First-principles data

With harmonic transition-state theory on r2SCAN+rVV10//rev-vdW-DF2, we obtain for the reaction Ru(CH2CHCH2)2(cod)* → Ru(CH2CHCH2)(CH2CHCH)(cod)* + H* on Ru(0001) precovered with 10.1 H per nm² (1.59 nm² cell, cod: 1,5-cyclooctadiene) (remark: the same calculation in rev-vdW-DF2 missed its lab check on clean surfaces' barriers; the search may have missed a lower arrangement of the layer; the barrier may be too low, as DFT didn't follow the whole path; may be too fast, as any rise to the separated fragments isn't counted) a log10(k_f/s⁻¹) at 200 °C of 11.5, a log10(k_f/s⁻¹) at 300 °C of 11.6 and a log10(k_f/s⁻¹) at 400 °C of 11.7.